{"formula": "BaSe(100)/Lu2O3(100) interface", "xc": "r2SCAN+rVV10 with HSE06 band edges", "valence band offset ΔE_v (positive if lower in the substrate) [eV]": 2.17, "conduction band offset ΔE_c (positive if lower in the substrate) [eV]": -0.884}